Simulation summary

Task: estimate the r²SCAN result for an O atom (bonded to 3 Ga; 2.50 Å from the defect) at an O vacancy holding one H (charge +1; as H on metal; the missing O was bonded to 3 Ga; nearest metals Ga at 1.7 Å, Ga at 1.8 Å, Ga at 2.4 Å, Ga at 3.0 Å and Ga at 3.1 Å) in Ga2O3 with an amorphous structure (remark: such values missed their lab check; a learned potential made the glass; includes a lasting rearrangement of the glass).
Answer: quadrupole coupling C_Q of ¹⁷O 3.76 MHz and field-gradient asymmetry η 0.71

Task: estimate the r²SCAN with HSE06 band edges result for interstitial Ta in diamond cubic Si (Fd-3m) (in the growth that favours it most, with chemical potentials relative to the elements of -1.38 eV for Ta) (remark: a lower state may be missing; the defect may not keep this charge in a larger cell; an unsure finite-size correction; not checked against measurements).
Answer: formation energy with Fermi level at valence band top (charge +3) 3.91 eV

Q: What does r²SCAN-D4//ωB97X-D3(BJ) give for the gas-phase dissociative electron attachment e⁻ + BBr3(PMe3) → BBr3⁻ + PMe3 (remark: not checked against measurements)?
A: The thermochemical threshold energy at 0 K is 0.51 eV.

Task: estimate the r²SCAN on HSE06 geometries result for interstitial H in h-BN (P63/mmc) (at the measured lattice, charge 0, spin 1/2, about C3v symmetry, nucleus: B with 3 N at 1.44 to 1.45 Å, 2.94 Å from the atom with the most spin, mean of 6 alike) (remark: this charge is never the stable one; in a test radical the isotropic part was over 25% off the all-electron value).
Answer: isotropic ¹¹B hyperfine coupling a -4.59 MHz and axial ¹¹B hyperfine coupling b (A∥ = a + 2b) 0.64 MHz